{"compound": "vapor-phase oxidative addition (OA) step RhCl(PF3)2 + CH3OH → RhH(CH3O)Cl(PF3)2", "method": "ωB97M-V//ωB97X-D3(BJ)", "remark": "this method missed its lab check on transition metals' reaction enthalpies; a species has a lower, rearranged form", "298 K reaction enthalpy [kJ/mol]": 21.2, "free enthalpy of reaction ΔrG at 100 °C and 1 bar [kJ/mol]": 84.0, "free enthalpy of reaction ΔrG at 200 °C and 1 bar [kJ/mol]": 101.0, "free enthalpy of reaction ΔrG at 300 °C and 1 bar [kJ/mol]": 117.9, "free enthalpy of reaction ΔrG at 400 °C and 1 bar [kJ/mol]": 134.5}
{"compound": "the gas-phase protolysis Rh(CH2CHCH2)3 + HN(CH3)2 → Rh(CH2CHCH2)2(N(CH3)2) + CH3CHCH2", "method": "PBE0-D3(BJ)//ωB97X-D3(BJ)", "remark": "the same calculation in ωB97M-V missed its lab check on transition metals' reaction enthalpies", "298 K reaction enthalpy [kJ/mol]": 76.6}